Computed values

Q: What does r2SCAN give for MgZnSe2 [R3m] (under biaxial strain of +1.5% in the (0001) plane)?
A: The theoretical band gap is 2.1 eV.

Task: estimate the PBEsol result for AuInTe2 [P-4m2].
Answer: theoretical band gap 0.0 eV

Q: What does r²SCAN+D3(BJ) give for CdZn3Se2Te2 [R3m] (uniaxial [11-20] strain of +0.75%)?
A: The theoretical band gap is 0.5 eV.

Task: estimate the LDA result for LiAuAt2 [P3m1].
Answer: theoretical band gap 0.0 eV